reaction MoCp(CO)2(NO)* + O* → Mo(CO)2(NO)* + cyclo[CH(O)CHCHCHCH]* on Mo(321)
functional: r2SCAN+rVV10//rev-vdW-DF2
remark: the same calculation in rev-vdW-DF2 missed its lab check; only an estimate, as no saddle converged
activation barrier from the separately adsorbed reactants: 6.69 eV

CH3C(O)C(CH)CH2 + O → CH2C(CH)C(CH2)O + OH reaction with all species adsorbed on Ru(10-11)
functional: optB88-vdW//rev-vdW-DF2
remark: the same calculation in rev-vdW-DF2 missed its lab check; the barrier may be too low, as DFT didn't follow the whole path
activation barrier from the separately adsorbed reactants: 1.28 eV